First-principles data

We ran r²SCAN+rVV10 on Cr2CH2 (#164) and found that its largest atomic moment is 1.83 μB, its magnetisation is 0.00 T, its size of the spin polarisation at Fermi level is 0.0 % and its lead of parallel spins over the best other order is -33 meV per magnetic atom.
We ran r²SCAN+U on KLaBiFeO6 (P21) and found that its largest atomic moment is 3.89 μB, its magnetisation is 0.00 T and its lead of parallel spins over the best other order is -87 meV per magnetic atom.